Calculations on Cs2Fe2IBr5 in Cm, No. 8 with SCAN+rVV10 yield a net magnetic moment μ of 0.80 μB per atom. Calculations on the (100) surface of BaMg2Ga6 in Immm (6.5 Å film) with DFT-HSE06 yield a work function of 3.68 eV. With DFT-PBEsol, we obtain for substitutional Si on the Sn site in Co4Ga3Sn in R-3m, No. 166 (1 in every 4 substituted) a DOS near E_F (about ±0.4 eV) of 0.569 states/eV per atom, a spin polarisation in the vicinity of the Fermi level of 14.89 % and a largest on-site spin moment of 0.659 Bohr magnetons. With r2SCAN-L, we obtain for Hf2ZrC3 in C2/m a DOS near E_F (about ±0.4 eV) of 0.140 states/eV per atom. Calculations on Nb3Mo in Fm-3m with DFT-r2SCAN yield a cell length a of 6.513 Å. With r2SCAN+SOC, we obtain for the (010) surface of Ca2PtP in Amm2 (8.6 Å film) (remark: doubtful: it includes the strain energy of another functional's geometry) a specific surface energy of 0.85 J/m^2. Calculations on a (11-20)-oriented surface of Nb4AlSiC2 in P-6m2, No. 187 (slab thickness = 7.8 Å) with DFT-PBEsol yield a work function of 3.84 eV. Calculations on a neutral C vacancy in Sc3C2 in P-3m1 (35-atom cell, C-rich) with rMS-RPBEl (remark: doubtful: it includes the strain energy of another functional's geometry) yield an energy of formation of 0.37 eV. Calculations on substitutional Br on the O site (site 4 of 5) in La2SiO5 in P2_1/c, No. 14 (1 in every 40 substituted) with r2SCAN+D4 yield a total magnetic moment per cell of 1 Bohr magnetons and a largest on-site spin moment of 0.170 Bohr magnetons. Calculations on a (101)-oriented surface of Ca3Ag2Zn in P4/mmm, No. 123 (slab thickness = 3.4 Å) with r2SCAN+SOC (remark: doubtful) yield a DOS near E_F (about ±0.2 eV) of 0.850 states/eV per atom. With DFT (LDA), we obtain for Cl substituting for O (site 4 of 5) in NaNb3O8 in Pmmn (1 in 32) (remark: doubtful: it includes the strain energy of another functional's geometry) a substitutional energy of 4.06 eV. With DFT-r2SCAN, we obtain for Ir5Sn7 in I4mm a cell length a of 8.579 Å and a lattice parameter c of 6.500 Å. With DFT-r2SCAN, we obtain for a (110)-oriented surface of L21 GdCu2In (slab thickness = 7.0 Å) a net magnetic moment μ of 1.89 μB per atom. With LAK, we obtain for Ca substituting for Ag in AgSnBi in F-43m (1 in 8) (remark: doubtful: it includes the strain energy of another functional's geometry) a substitutional energy of -1.39 eV. Calculations on a (10-10)-oriented surface of FeGa2Al6 in P-62m, No. 189 (slab thickness = 6.1 Å) with MS-B86bl (remark: doubtful: it includes the strain energy of another functional's geometry) yield a specific surface energy of 0.90 J/m^2. Calculations on a (110)-oriented surface of NbMo8 in I4/mmm, No. 139 (slab thickness = 13.3 Å) with DFT-r2SCAN yield a work function of 4.53 eV. Calculations on neutral antisite Co on the Mg sublattice in MgTi2Ir2Co2Al in P-4m2, No. 115 (32-atom host supercell, chemical potentials taken from the elemental phases) with DFT-r2SCAN yield an energy of formation of 0.75 eV. With AM05, we obtain for Mo2P in I4/mcm, No. 140 a DOS near E_F (about ±0.4 eV) of 0.726 states/eV per atom. Calculations on a (001)-oriented surface of Pt3S2Se2Te2 in C2/m, No. 12 (slab thickness = 17.4 Å) with DFT-HSE06 yield a computed band gap of 0.00 eV. With DFT-r2SCAN, we obtain for In3GaAl2P6 in Cm, No. 8 a hole effective mass (harmonic mean over directions) of 0.274 m_0. With DFT-PBEsol, we obtain for Nb5GaSb2 in C2/c, No. 15 a cell length a of 11.71 Å, a unit-cell edge length b of 10.50 Å and a lattice parameter c of 5.180 Å. With rVV10, we obtain for SnGeBi2Te5 in R3m, No. 160 a computed width of the largest electronic gap close to E_F of 0.291 eV and a computed E_LUMO − E_HOMO of 0.291 eV. With DFT-r2SCAN, we obtain for WTiSiGe3 in C2, No. 5 an atomic volume of 15.1 Å³/atom. With HISS, we obtain for the (100) surface of V5Ru2Fe in I4/mmm (8.3 Å film) a work function of 4.86 eV.